Calculated properties

| Formula | Space group | System | Functional | Remark | Mean electron effective mass [m_e] |
|---|---|---|---|---|---|
| monoclinic PoSe$_{4}$Te | #5 | - | rVV10 | - | 0.08 |
| hexagonal CuS$_{7}$Y$_{3}$Zr | #186 | - | r2SCAN meta-GGA | - | 0.60 |
| trigonal S$_{6}$SnTiZr | #156 | - | r2SCAN+rVV10 | doubtful | 0.95 |
| rhombohedral Al$_{2}$In$_{5}$P$_{7}$ | #160 | - | HSE06 hybrid DFT | - | 0.12 |
| AgAlSnTe4 | I-4 | - | DFT-LDA | - | 0.30 |
| tetragonal BrCl$_{5}$Cs$_{2}$Si | #107 | - | r2SCAN meta-GGA | - | 0.64 |
| Mn3HgTe4 | R3m | - | r2SCAN+rVV10 | not the ground state | 0.06 |
| BeCdGe2As4 | I-4 | - | r2SCAN meta-GGA | - | 0.21 |
| monoclinic BeCu$_{2}$S$_{2}$Se$_{2}$Sn | #5 | - | PBEsol+D3(BJ) | - | 0.08 |
| triclinic Br$_{2}$CdCl$_{2}$I$_{2}$IrRb | #1 | - | r2SCAN meta-GGA | - | 1.46 |
| LiHgBiF6 | P3 | - | r2SCAN meta-GGA | - | 1.73 |
| tetragonal SSe$_{4}$Zn$_{5}$ | #82 | - | vdW-DF-cx | - | 0.11 |
| Ba2PSbO6 | Fm-3m | - | HSE06 hybrid DFT | - | 0.38 |
| hexagonal HScSe | #187 | - | DFT (PBEsol) | - | 0.18 |
| monoclinic InLi$_{3}$Na$_{2}$O$_{4}$ | #5 | - | GAM | - | 0.44 |
| trigonal AsHInRb | #156 | - | HSE06 hybrid DFT | - | 0.11 |
| orthorhombic Hg$_{2}$MgPb$_{2}$S$_{5}$ | #44 | - | r2SCAN meta-GGA | - | 0.39 |
| tetragonal Au$_{2}$CdS$_{4}$Si | #121 | - | r2SCAN meta-GGA | - | 0.11 |
| trigonal BiIn$_{2}$N$_{6}$Sc$_{3}$ | #156 | - | DFT (PBEsol) | - | 0.44 |
| trigonal Ag$_{2}$AlGaO$_{4}$ | #164 | superlattice, 1/1 stacking | DFT (PBEsol) | - | 0.40 |
| monoclinic Ba$_{5}$SSe$_{3}$SrTe$_{2}$ | #8 | - | vdW-DF-C09 | doubtful | 0.37 |
| rhombohedral CdGaSbSe | #160 | - | HLE17 | - | 0.04 |
| orthorhombic Ca$_{3}$S$_{4}$Sr | #65 | - | v2-sregTM | doubtful | 0.42 |
| Al₂SSeTe | Cm | - | DFT (PBEsol) | doubtful: two programs disagree under PBEsol | 0.28 |